Simulation summary

Calculations on tetragonal Ag2 Cd1 Si1 Te4 (I-4) with PBEsol yield a ΔEf of -0.12 eV atom⁻¹.

Calculations on NaCu3Te2 (R-3m) with HSE06 (remark: doubtful: it includes the strain energy of another functional's geometry) yield a ΔEf of -0.39 eV atom⁻¹.

Calculations on tetragonal Fe1 Ta1 Ti2 (P4/mmm) with MS1 (remark: doubtful: it includes the strain energy of another functional's geometry) yield a ΔEf of -0.18 eV atom⁻¹.

Calculations on Pb4Sn3S7 (R3m) with r2SCAN yield a ΔEf of -0.55 eV atom⁻¹.

With MACE-MPA-0 (machine-learned potential), we obtain for Pt4Cd3Al (I4/mmm) a ΔEf of -0.48 eV atom⁻¹.

With r2SCAN+D3(BJ)-ATM, we obtain for Ca6Tl2O (Fm-3m) a ΔEf of -0.99 eV atom⁻¹.

Calculations on Hf3GaC (Cmcm) with PET-OMat-S (machine-learned potential) yield a ΔEf of -0.71 eV atom⁻¹.

Calculations on trigonal ordered Mg0.5Zn0.5S (P3m1) with HSE06 yield a ΔEf of -1.23 eV atom⁻¹.

With PBEsol, we obtain for orthorhombic Ni1 Pb2 Y1 (Cmcm) a ΔEf of -0.21 eV atom⁻¹.

Calculations on MgMnF6 (P312) with RPA@r2SCAN (remark: doubtful: it includes the strain energy of another functional's geometry) yield a ΔEf of -2.91 eV atom⁻¹.

Calculations on LaCuZnGe2 (I-4m2) with PBEsol yield a ΔEf of -0.55 eV atom⁻¹.

With PBEsol, we obtain for rhombohedral Fe7 Re6 (R-3m) a ΔEf of -0.10 eV atom⁻¹.

With MACE-MPA-0 (machine-learned potential), we obtain for tetragonal As2 O1 Sr4 (I4mm) a ΔEf of -1.65 eV atom⁻¹.

With PBEsol, we obtain for hexagonal C1 N1 Nb1 Y1 (P-6m2) a ΔEf of -1.01 eV atom⁻¹.

Calculations on monoclinic Ag1 In1 Te3 Zn1 (Cm) with PBEsol yield a ΔEf of -0.27 eV atom⁻¹.

With LDA, we obtain for trigonal Ba3 S1 Se2 (P-3m1) a ΔEf of -2.12 eV atom⁻¹.

With PET-OMAD-S (machine-learned potential), we obtain for trigonal Al2 C2 Hf3 Ta1 (P-3m1) (ordered, space group P-3m1, 17% unlike pairs) a ΔEf of -0.69 eV atom⁻¹.

Calculations on Na3WO4 (I-42m) with LDA (remark: doubtful: it includes the strain energy of another functional's geometry) yield a ΔEf of -2.10 eV atom⁻¹.

With r2SCAN, we obtain for monoclinic Au2 F5 Pd1 (C2/m) (remark: doubtful: it includes the strain energy of another functional's geometry) a ΔEf of -0.97 eV atom⁻¹.

Calculations on hexagonal Mn5 Ta1 (P-62m) with r2SCAN yield a ΔEf of 0.09 eV atom⁻¹.

Calculations on Zr4TiAl3 (Fmmm) with SevenNet-l3i5 (machine-learned potential) yield a ΔEf of -0.37 eV atom⁻¹.

Calculations on trigonal Hf1 Mo2 N4 V1 (P3m1) with PBEsol yield a ΔEf of -0.97 eV atom⁻¹.

Calculations on monoclinic C12H16CdN2S8 (C2/m) with TM (remark: doubtful: it includes the strain energy of another functional's geometry) yield a ΔEf of -0.03 eV atom⁻¹.

With HSE06, we obtain for tetragonal Cl4 I2 K2 S1 (I4/mmm) (remark: doubtful: it includes the strain energy of another functional's geometry) a ΔEf of -0.83 eV atom⁻¹.